CsY<sub>5</sub>S<sub>8</sub> (C2/m, #12) ((001) in-plane biaxial strain of -2.4%) was studied in HSE06, where its calculated smallest direct gap equals 3.138 eV.
Al<sub>4</sub>SbAs<sub>3</sub> (Amm2, #38) was studied in WC, where its hole mass (harmonic mean over directions) equals 0.214 m_e.
Within PBEsol, Cu<sub>3</sub>Ag (Pmmn, #59) (fixed Cu<sub>3</sub>In cell) is found to have a calculated band gap of 0.0 eV.
Within PBEsol, Au2Ga2S3Te (C2) is found to have a mean electron effective mass of 0.16 m_e.
Within r2SCAN, VMn<sub>2</sub>Si (P4/mmm, #123) (+3% (001) biaxial strain, out-of-plane dimension fixed) (remark: doubtful) is found to have a net magnetic moment of 0.9 μB/atom.
Within PET-OMat-S (machine-learned potential), RuCu<sub>3</sub>Ga<sub>5</sub> (I-4m2, #119) (remark: without LO-TO splitting) is found to have a highest zone-center phonon frequency of 259 cm-1.
Within PBEsol, K<sub>2</sub>BrI (P4/mmm, #123) is found to have a volume of 39 Å³/atom.
Within r2SCAN, Ti<sub>2</sub>WCr<sub>2</sub>Mo (C2/m, #12) is found to have a volume of 15 Å³/atom.
Within SOGGA, Y3CoGaS7 (P63) (spins ferromagnetic) is found to have a largest spin moment on one atom of 1.557 μB.
VIn<sub>2</sub>AlO<sub>6</sub> (R3, #146) was studied in AM05 (remark: doubtful: it includes the strain energy of another functional's geometry), where its formation energy equals -2.0 eV/atom.
La<sub>2</sub>Ir<sub>5</sub>PtCd (Cm, #8) (at p = 10 GPa) was studied in r2SCAN, where its lattice constant a equals 9.626 Å, its lattice constant b equals 5.527 Å, its lattice constant c equals 6.227 Å, its density equals 15.51 g/cm³, its mean distance to the nearest neighbour equals 2.669 Å and its shortest distance from La to its first shell of neighbours equals 2.954 Å.
Pt<sub>5</sub>SnSb (P4/mmm, #123) (at p = 6 GPa) was studied in r2SCAN, where its lattice constant a equals 3.971 Å, its lattice constant c equals 7.608 Å, its density equals 16.83 g/cm³, its mean distance to the nearest neighbour equals 2.707 Å, its shortest distance from Sn to its first shell of neighbours equals 2.808 Å and its longest distance from Sn to its first shell of neighbours equals 2.835 Å.
ZrPdCuIn (F-43m, #216) was studied in TPSS, where its density of states within about 0.2 eV of the Fermi level equals 0.385 states/eV per atom and its mean Fermi velocity equals 4.739 10⁵ m/s.
Within HISS, GdY3Sc4O12 (Pm) is found to have a calculated band gap of 7.3 eV.
Within HISS, IrAl<sub>8</sub> (I4/mmm, #139) is found to have a volume of 15 Å³/atom.
CoIrAl (F-43m, #216) was studied in r2SCAN, where its net magnetic moment equals 0.8 μB/atom.